DFT results

With ωB97M-V/C-PCM//B3LYP-D4, we obtain for the wet-etch step in which HF in water breaks the Ta-O bond of the Ta₂O₅ cluster model TaO(OH)₂-OTaO(OH)₂ (extra explicit waters: 3, etchant: 1 M, path: new group binds to the metal first) (remark: this method missed its lab check; includes the metal's uptake of water; the metal may hold too few waters; forms with a further bridge, which can be much lower, were left out) a Gibbs free energy of the reactant complex relative to the separated reactants at 25 °C of -115.0 kJ/mol, an activation free energy from the separated reactants to the first transition state (Ta–F bond formation) at 25 °C of -89.0 kJ/mol, a Gibbs free energy change from the isolated reactants to the second transition state (hydrogen transfer) at 25 °C of -107.5 kJ/mol and a Gibbs energy of the third activated complex (breaking of the Ta-O bond and transfer of H) minus that of the separated reactants at 25 °C of -107.6 kJ/mol.